Simulation summary

According to DFT (PBEsol), U4B3C5 (space group Pmm2) (+3.6% uniaxial deformation along [100], cell otherwise fixed) has a computed band gap of 0.00 eV. At the HISS level, Eu2MgZnAl6 (space group C222) (+3% biaxial strain in the (100) plane, other dimensions held) (remark: doubtful) shows a density of states within about 0.2 eV of the Fermi level of 0.200 states/eV per atom. At the DFT (PBEsol) level, SiAs (space group Pnnm) (under an applied pressure of 8 GPa) shows a density of states within about 0.2 eV of the Fermi level of 0.244 states/eV per atom. At the DFT (PBEsol) level, TlAsP2S6 (space group P2_1) shows a lattice constant a of 6.422 Å, a lattice constant b of 7.787 Å, a lattice constant c of 9.374 Å, a density of 3.781 g/cm³, a mean distance to the nearest neighbour of 2.171 Å and a β of the conventional cell of 91.27 °. At the hybrid DFT (HSE06) level, BiAs3Se6 (space group P21/m) (+1.5% biaxial strain in the (001) plane) (remark: doubtful: two programs disagree under PBEsol) shows a longest distance from Bi to its first shell of neighbours of 3.850 Å. At the PET-OMat-S (machine-learned potential) level, V11Mn (space group Immm) shows a bulk modulus of 179 GPa. According to DFT (PBEsol), MnPdPtO6 (space group P-31c) (ferromagnetic (0001) planes stacked antiferromagnetically) has a largest spin moment on one atom of 2.719 μB. According to DFT (PBEsol), Ca4Zn2N2BiSb (space group P4/mmm) (ordered P4/mmm structure with 0% unlike-atom pairs) has a density of states within about 0.4 eV of the Fermi level of 0.121 states/eV per atom and an energy relative to the I4/mmm order of -1.729 meV/atom.